DFT results

Cu3In5Sn3Sb in Amm2, +0.8% uniaxial strain along [010]
functional: PBEsol
average volume per atom: 23.3 A^3/atom